Calculated properties

1. LaInF6 (Fm-3m), -1% biaxial strain in the (001) plane: PBEsol volume 20.8 Å³/atom
2. Br1 Cl4 I1 K2 S1 (No. 79): PBEsol mean electronic relative permittivity 4.492, long-wavelength refractive index (mean over directions) 2.119
3. ordered In0.25Al0.75P (No. 156), +6.75% shear strain between [0001] and [1-100]: HISS theoretical smallest direct gap 2.816 eV
4. aluminum niobate (AlNbO4) (No. 65), -1% biaxial strain in the (100) plane: PBEsol theoretical smallest direct gap 1.387 eV
5. Ag1 Al1 Mn1 Te3 (No. 8): TM (remark: not the ground state; doubtful: it includes the strain energy of another functional's geometry) energy of formation -0.14 eV/atom
6. La4SnS3 (I4/mmm): PBEsol density of states within about 0.4 eV of the Fermi level 0.462 states/eV per atom, shear modulus (Hill average) 39.00 GPa, Young's modulus (Hill average) 99.42 GPa, elastic constant C11 174.5 GPa, elastic constant C12 20.11 GPa, elastic constant C13 20.25 GPa
7. Ba2 Bi1 K2 Sb1 (No. 115), -2.25% biaxial strain in the (100) plane: r2SCAN energy relative to the unstrained cell 5.320 meV/atom, mean in-plane stress, positive in tension -0.806 GPa
8. In1 O1 P1 Se2 Te1 (No. 1): SevenNet-l3i5 (machine-learned potential) shear modulus (Hill average) 7.79 GPa, Young's modulus (Hill average) 19.49 GPa, Poisson's ratio (Hill average) 0.252, longitudinal speed of sound in a polycrystal 2.369 km/s, transverse speed of sound in a polycrystal 1.365 km/s, elastic Debye temperature 145.8 K